Computed values

Crystal & Symmetry & Case & Theory & Net spin on the atom (in its Voronoi cell) [electrons] \\
\hline
monoclinic HfO2 & P21/c & W–Si complex (W_Hf–Si_Hf), charge +1, spin 1/2, about C1 symmetry, nucleus: W with 7 O at 1.91 to 2.22 Å, part of the defect and with the most spin & PBEsol on HSE06 geometries & 0.672 \\